Computed values

## Cu3Sn2Bi [P63/mmc], (10-10) surface, 7.3 Å film
HSE06 hybrid DFT results
density of states within about 0.2 eV of the Fermi energy: 0.345 states/eV per atom